DFT results

Formula; Case; Functional; Remark; Shortest nonbonded distance from adsorbate Cl to surface In [Å]; Largest change in Si-Cl bond length on adsorption [Å]
SiCl4 on the P-dimer-terminated InP(100)-(2×2) surface with one H on each dimer; undissociated, 0.72 molecules/nm²; r2SCAN+rVV10; at best metastable, as a reacted form is lower in r2SCAN+rVV10; 3.77; 0.010